Task: estimate the r2SCAN meta-GGA result for GeSnO₃ (Amm2).
Answer: hole effective mass (harmonic mean over directions) 1.481 m0

Q: What does MACE-MPA-0 (machine-learned potential) give for Ba2TiTaO6 (P4/mmm) (-0.5% biaxial strain in the (001) plane)?
A: The energy relative to the unstrained structure is 0.678 meV per atom and the avg. in-plane stress (+ = tension) is -1.588 GPa.

Q: What does GGA-PBEsol give for In₃P₂Sb (P3m1)?
A: The lowest optical-branch frequency at the BZ center (negative for an imaginary mode) is 32.16 cm^-1.

Q: What does LAK give for Y₄Sb₂Te₃ (P4̄3m)?
A: The calculated direct gap E_g,dir is 0.158 eV.